crystal, symmetry, system, functional, result
Ca1 Ga3 La2, P4/mmm, "ε_[001] = +2.4%, uniaxial", r2SCAN meta-GGA, mean transverse strain ε_trans -0.974 %
Hf1 N3 Nb1 Zr1, P3m1, -0.75% (0001) biaxial strain, DFT-LDA, V/N 11 Å³ per atom